Calculated properties

According to WC, Co$_{2}$FeNiPt$_{4}$ (P$\bar{4}$m2, tetragonal) (remark: doubtful: it includes the strain energy of another functional's geometry) has an energy of mixing ΔE$_{mix}$ (reference states: FePt$_{4}$Ni$_{3}$ and FePt$_{4}$Co$_{3}$, both in space group P$\bar{4}$m2) of -1.665 meV per atom.